Simulation summary

CrMoSe2S2 (P-6m2) was studied in r2SCAN+rVV10, where its rms displacement along one axis at 0 K (Cr) equals 0.040 Å, its rms displacement along one axis at 0 K (Mo) equals 0.032 Å, its rms displacement along one axis at 0 K (Se) equals 0.040 Å and its rms displacement along one axis at 0 K (S) equals 0.045 Å. NiAs2O4 (P4_2/mbc) (absolute temperature 600 K) was studied in r2SCAN+U, where its lattice thermal conductivity equals 3.3 W/(m K), its isotopically pure lattice thermal conductivity equals 3.3 W/(m K), its lattice thermal conductivity in 100 nm grains equals 2.6 W/(m K), its lattice thermal diffusivity equals 1.2 mm²/s, its isochoric heat capacity equals 2.79 MJ/(m³ K) and its heat capacity weighted anharmonic linewidth percent of frequency equals 3.7. Within r2SCAN, Mg2(SO3)(SO4) (P-1) is found to have a highest phonon frequency of 1299 cm-1, a highest longitudinal phonon frequency at gamma of 1299 cm-1, a mean phonon frequency of 481 cm-1, a Debye temperature of the mean phonon frequency of 924 K, a widest phonon gap of 138 cm-1 and a zero point energy of 89.5 meV/atom. zirconium diselenide (ZrSe2) (R-3m) was studied in HSE06 with spin–orbit coupling, where its undoped conductivity over relaxation time (600 K) equals 0.0078 ×10¹⁸ per Ω m s and its undoped conductivity over relaxation time (900 K) equals 0.15 ×10¹⁸ per Ω m s. Within r2SCAN with spin–orbit coupling, n-type conduction in SrGe2O5 (P-1) is found to have a Seebeck coefficient at 900 K (doping 1e+18 per cm³) of -503 μV/K, a Seebeck coefficient at 900 K (doping 1e+19 per cm³) of -307 μV/K and a Seebeck coefficient at 900 K (doping 1e+20 per cm³) of -132 μV/K. Within r2SCAN, Heusler Ni2TaAl is found to have a mean linear thermal expansion (1000 K) of 10.8 ppm/K and a mean linear thermal expansion (1300 K) of 10.9 ppm/K. N-type conduction in USb2O6 (C2/m) was studied in r2SCAN with spin–orbit coupling (remark: The undoped crystal's own electrons and holes change the coefficient by 10 μV/K or more up to 10¹⁹ per cm³ at 900 K, and the second set's often at heavier doping and lower temperature too. Those values, of which some even have their sign reversed, hang on the gap, and on giving electrons and holes the same relaxation time. r2SCAN usually makes a gap too narrow. HSE06 gives these bands a gap of 2.43 eV; The electrons are so heavy that they may hop rather than move in bands, which the calculation assumes), where its Seebeck coefficient at 900 K (doping 1e+18 per cm³) equals 656 μV/K, its Seebeck coefficient at 900 K (doping 1e+19 per cm³) equals -452 μV/K, its Seebeck coefficient at 900 K (doping 1e+20 per cm³) equals -452 μV/K and its Seebeck coefficient at 900 K (doping 1e+21 per cm³) equals -254 μV/K. Ba2NiUO6 (Fm-3m) (absolute temperature 300 K) was studied in r2SCAN+U, where its median free path (heat carriers) equals 8.9 nm, its median speed (heat carriers) equals 2.6 km/s and its median lifetime (heat carriers) equals 5.0 ps.